NaCl-type CsI, (001) surface plane, film 7.6 angstroms in thickness by PET-OMat-S (machine-learned potential) => E$_{surf}$ 0.06 J/m²